AsGa₂In₂N₃ (P3m1) / vdW-DF3-opt1 / calculated band gap 0.0 eV
AgZn4 (C2/m), (001) surface, 5.5 Å film / r2SCAN meta-GGA / surface formation energy 1.0 J m⁻²
Al₂CaZn₄ (I4/mmm), neutral V_Ca, 28-site supercell, all Δμ = 0 relative to the elemental phases / r2SCAN meta-GGA / formation energy 1.5 eV
Mg₈Pd₂Sn₃ (Cmmm) / r2SCAN meta-GGA / a-axis lattice constant 8.819 angstrom / b-axis length 13.71 angstrom / c 4.783 angstrom
Au₂Ca₂Zn, thin film exposing the (100) face, around 11 Å in thickness, indices relative to the ordered structure's axes, outermost Ca exchanged for Sr / DFT (PBEsol) / avg. NN distance rNN 2.802 angstrom / thickness between the outermost atoms 10.34 angstrom / minimum distance d_min from a substitution site to any atom in the rest of the slab 3.074 angstrom
CoFe₄NiPd₂ (P4/mmm), neutral V_Ni, 32-site supercell, all Δμ = 0 relative to the elemental phases / r2SCAN meta-GGA / formation energy 1.8 eV
Pt₄Si₃Sr₂ (I-4m2), (100) surface, 4.1 Å slab / r2SCAN meta-GGA / surface formation energy 1.1 J m⁻²
HfTiMoNi (F-43m), (110) surface, 6.6 Å film / r2SCAN meta-GGA / work function Φ 4.3 eV
As₂Ba₄ClI (P2/m), neutral Asᵢ, 32-atom supercell / r2SCAN meta-GGA / M_tot per cell 1 μB / maximum site-projected spin moment 0.265 μB
NbO₆ScSr₂ (C2/m), neutral V_Sr, 30-site supercell, all Δμ = 0 relative to the elemental phases / DFT (PBEsol) / formation energy 9.0 eV
half-Heusler MgPdSb, (110) surface, 11.1 Å slab / vdW-DF2 / density of states within about 0.2 eV of the Fermi energy 0.395 states/eV per atom
I₆Na₂Re (P-31m) / M06-SX (remark: not the ground state) / calculated band gap 1.2 eV
Zr6IrCu5 (Cmmm), (010) surface, 13.6 Å film / r²SCAN+SOC (remark: doubtful: it includes the strain energy of another functional's geometry) / surface formation energy 1.7 J m⁻²
HgZn2Se3 (Cc) / DFT (PBEsol) / transverse sound velocity vt of the polycrystalline aggregate 1.885 km s⁻¹ / ΘD (elastic) 217.4 K
Sn2Ge3 (Cm), neutral O interstitial, 30-atom cell, Sn-rich / WC (remark: doubtful: it includes the strain energy of another functional's geometry) / formation energy -1.5 eV
Cu₆ScSi₂ (P4/mmm) / r2SCAN meta-GGA / density of states within about 0.4 eV of the Fermi energy 0.331 states/eV per atom
Ba₃O₉PbTi₂ (P-3m1) / DFT (PBEsol) / a-axis lattice constant 5.745 angstrom / c 7.056 angstrom
InNTi₂ (R-3m), (11-20) surface, 7.7 Å slab / HSE06 hybrid DFT / work function Φ 3.6 eV
HgSeTe₄Zn₄ (Cm), (010) surface, 8.6 Å slab / HISS / calculated Eg^dir 2.645 eV
Al₄Co₈Nb₃Ti (Pm-3m) / DFT (PBEsol) / ρ 7.476 g/cm^3 / avg. NN distance rNN 2.531 angstrom / a-axis lattice constant 5.860 angstrom / average distance between Ti and its 8 nearest neighbours 2.524 angstrom / average distance between Nb and its 8 nearest neighbours 2.542 angstrom
AuIr₂Zn₄ (Cmmm), Al_Zn (11-fold site), 1-in-16 replacement / r2SCAN meta-GGA / a-axis lattice constant 5.895 angstrom / b-axis length 8.558 angstrom / c 4.261 angstrom / doped-site bond distance d_avg, averaged over the 11 nearest neighbours 2.765 angstrom / per-atom volume change ΔV/V0 0.104 %
InPd₂Zn (Fm-3m), (110) surface, 4.4 Å slab / r²SCAN+D3(BJ) / work function Φ 4.4 eV
ScZr₇ (Immm) / r2SCAN meta-GGA / average volume per atom 24 Å³ per atom
MoNbW₆ (P4/mmm), neutral V_W (site 2 of 3), 32-site supercell, all Δμ = 0 relative to the elemental phases / DFT (PBEsol) / formation energy 4.5 eV
Ti6Al2P (P-62m), neutral Ti vacancy (13-fold site), 54-atom cell / DFT (PBEsol) / density of states within about 0.4 eV of the Fermi energy 1.000 states/eV per atom
Ag₂AlSc₄Zn (R-3m), neutral Al_Sc (8-fold site), 32-atom supercell / HSEsol / density of states within about 0.4 eV of the Fermi energy 0.514 states/eV per atom
C₃N₄Nb₃Ti₄ (I4mm), P_N (next to 1 Nb and 5 Ti), x_P = 12.5% / r2SCAN meta-GGA / density of states within about 0.4 eV of the Fermi energy 0.401 states/eV per atom
Si₂Ti₃ (P4/mbm), neutral Oᵢ, 30-site supercell, μ_Ti at the Ti-rich limit / r2SCAN meta-GGA / formation energy -4.4 eV
Nb₂Si₂Ti (P4/mbm), (100) surface, 10.0 Å slab / DFT (PBEsol) / density of states within about 0.2 eV of the Fermi energy 0.816 states/eV per atom
MoS₄Te₂W₂ (Cm) / PET-OMat-S+D3(BJ) (machine-learned potential) / average volume per atom 20 Å³ per atom
Pd₂Te₃, thin film exposing the (10-10) face, ~11 Å thick / HSE06 hybrid DFT / work function Φ 4.8 eV
Ag₃LiO₆Ru₂ (C2/m), vanadium-for-Ru substitution, 1-in-6 replacement / HSE12s / M_tot per cell 11 μB / maximum site-projected spin moment 1.421 μB